ordered SnS1.75Se0.25 in Pm, #6 was studied in LDA (remark: doubtful: it includes the strain energy of another functional's geometry), where its formation energy per atom equals -0.5 eV/atom.

Within PBEsol, ordered KTa0.5Nb0.5O3 in P4/mmm, #123 is found to have a calculated energy band gap of 1.6 eV. When KTa0.5Nb0.5O3 (alloy) is measured, the band gap is 3.6 eV.

Within PBE, orthorhombic PtSi in Pnma, #62 is found to have a longest center-to-vertex distance in the Si coordination polyhedron of 2.889 Å.

BiSbSe4 in Cmmm, #65 (fixed BiVSe4 cell) was studied in PBEsol, where its average distance from each atom to its closest neighbor equals 2.602 Å and its average Sb-site bond length (6 nearest neighbors) equals 2.597 Å.